{"compound": "Cu at the Σ11 (332)[11̄0] STGB in bcc Mo", "system": "substitutional at the most open Mo site, one solute per 0.93 nm²", "method": "r2SCAN", "remark": "this method missed its lab check", "solute segregation energy, referenced to a substitutional site in bulk Mo (negative values favour segregation) [eV]": -0.26}